First-principles data

- Ag5 Al9 Pd1 (R3): TM electronic density of states near the Fermi level (within about 0.4 eV) 0.276 states/eV per atom
- Ba2ZnSi3 (Fmmm), neutral Ba vacancy (next to 8 Si and 4 Zn), 24-atom cell: GGA-PBEsol electronic density of states near the Fermi level (within about 0.4 eV) 0.351 states/eV per atom
- In5AlN2As4 (P3m1), Si substituting for As (site 1 of 4), 1 in 12: r²SCAN electronic density of states near the Fermi level (within about 0.4 eV) 0.118 states/eV per atom
- Pd3 Ti1 Zn4 (P4/mmm): r²SCAN electronic density of states near the Fermi level (within about 0.4 eV) 0.480 states/eV per atom
- Au2 Bi1 In2 Sn1 (R3m), Bi_In× (4-fold site), 24-atom supercell: DFT-LDA electronic density of states near the Fermi level (within about 0.4 eV) 0.415 states/eV per atom
- BaNi4Au8 (I4/mmm), neutral B interstitial, 26-atom cell: GGA-PBEsol (remark: doubtful: it relaxed to a cell whose proportions differ from the given one's by over 8%) electronic density of states near the Fermi level (within about 0.4 eV) 0.699 states/eV per atom
- Ag1 Al1 Y1 (P-6m2), V_Y× (site 1 of 2), 36-atom supercell: r²SCAN (remark: doubtful: a label or description may not fit the structure that was computed) electronic density of states near the Fermi level (within about 0.4 eV) 0.524 states/eV per atom
- MnFePt2Ni12 (P4/mmm), Al substituting for Ni (next to 2 Mn, 8 Ni and 2 Pt), 1 in 24: r²SCAN electronic density of states near the Fermi level (within about 0.4 eV) 0.890 states/eV per atom, spin polarization near the Fermi level -62.89 %, net spin magnetic moment per cell 31.54 μ_B, maximum atom-resolved spin moment 3.669 μ_B
- Mo1 O8 Ti1 V2 (Immm), P_O (next to 1 Mo, 1 Ti and 1 V), 1 out of 24: r²SCAN electronic density of states near the Fermi level (within about 0.4 eV) 0.274 states/eV per atom, net spin magnetic moment per cell 11 μ_B, maximum atom-resolved spin moment 1.588 μ_B
- Ge1 Ir1 Ni7 Si7 (Pm), Au_Ni (site 7 of 7), 1 out of 14: HSE electronic density of states near the Fermi level (within about 0.4 eV) 0.200 states/eV per atom
- Co2Ni2GeSi3 (Pm), neutral Si vacancy (next to 4 Co, 2 Ge and 2 Ni), 32-atom cell: HISS electronic density of states near the Fermi level (within about 0.4 eV) 0.194 states/eV per atom
- ordered MgIn0.5Ga0.5 (P4/mmm), Zn_In, 12.5% Zn-doped: DFT-LDA electronic density of states near the Fermi level (within about 0.4 eV) 0.366 states/eV per atom
- C1 Si7 (P-4m2), V_C×, 32-atom supercell: GFN1-xTB (tight binding) electronic density of states near the Fermi level (within about 0.4 eV) 0.160 states/eV per atom
- As1 Sb3 Te3 (C2/m), V_As×, 42-atom supercell: rev-vdW-DF2 electronic density of states near the Fermi level (within about 0.4 eV) 0.261 states/eV per atom
- As1 B2 Nb5 (Fmmm), V_B×, 32-atom supercell: rev-vdW-DF2 electronic density of states near the Fermi level (within about 0.4 eV) 0.438 states/eV per atom
- Ca1 Hf1 P4 Y2 (P2/m), V_Y× (site 2 of 2), 32-atom supercell: r2SCAN+SOC electronic density of states near the Fermi level (within about 0.4 eV) 0.342 states/eV per atom